{"formula": "VTiTa3C5", "sg": "I4mm", "case": "neutral C vacancy (next to 5 Ta and 1 Ti), simulation box of 50 atoms", "xc": "r2SCAN", "density of electronic states g(E) within roughly 0.4 eV on either side of the Fermi level [states/eV per atom]": 0.377}
{"formula": "ordered Hf0.2Zr0.7Ti0.1Zn", "sg": "I4mm", "xc": "r2SCAN", "atomic volume [Å³/atom]": 17.9}
{"formula": "Sc3AsTe", "sg": "P2_1/m", "case": "substitutional In on the Sc site (12-fold site), site fraction 1/18", "xc": "PET-MAD-S 1.6 (machine-learned potential)", "ΔE_sub [eV]": 0.74}
{"formula": "Ca2Cu2Si", "sg": "C2/c", "case": "(010) surface, 11.0 Å film", "xc": "LDA", "density of electronic states g(E) within roughly 0.2 eV on either side of the Fermi level [states/eV per atom]": 0.462}
{"formula": "Bi2ScSeS3Cl", "sg": "Cm", "xc": "PBEsol", "atomic volume [Å³/atom]": 23.0}
{"formula": "MnZr2Hf6", "sg": "P-62m", "case": "neutral Hf vacancy (14-fold site), simulation box of 27 atoms", "xc": "r2SCAN+SOC", "density of electronic states g(E) within roughly 0.4 eV on either side of the Fermi level [states/eV per atom]": 1.121}
{"formula": "InCuSc", "sg": "P6_3/mmc", "case": "neutral In vacancy, simulation box of 36 atoms", "xc": "BEEF-vdW", "density of electronic states g(E) within roughly 0.4 eV on either side of the Fermi level [states/eV per atom]": 0.714}
{"formula": "Cu2GeS3", "sg": "Imm2", "case": "substitutional F on the S site (next to 2 Cu and 2 Ge), site fraction 1/15", "xc": "r2SCAN", "lattice parameter a [angstrom]": 3.798, "length of lattice vector b [angstrom]": 11.12, "unit cell dimension c [angstrom]": 5.246, "mean dopant–neighbour distance over the 4 closest atoms [angstrom]": 2.663, "relative change in volume per atom [%]": 0.853}
{"formula": "AlAg2Au5", "sg": "Pbam", "case": "(100)-oriented surface, thickness t = 5.6 Å", "xc": "PET-OMAD-S (machine-learned potential)", "specific surface energy [J/m^2]": 1.09}
{"formula": "CoRhRu", "sg": "I4mm", "xc": "PET-OMat-S (machine-learned potential)", "Voigt–Reuss–Hill shear modulus [GPa]": 144.2, "Hill Young's modulus EH [GPa]": 353.8, "C11 [GPa]": 427.4, "C12 [GPa]": 54.31, "C13 [GPa]": 158.3, "C33 [GPa]": 349.7}
{"formula": "BiAu4Sr4Sb", "sg": "P4/m", "xc": "optB88-vdW", "remark": "doubtful: it includes the strain energy of another functional's geometry", "enthalpy of mixing ΔH_mix from the P4/mbm end members Sr2Au2Bi and Sr2Au2Sb [meV/atom]": 0.082}
{"formula": "NiPd5", "sg": "P4/mmm", "case": "(101)-oriented surface, thickness t = 5.3 Å", "xc": "WC", "E_vac − EF [eV]": 4.95}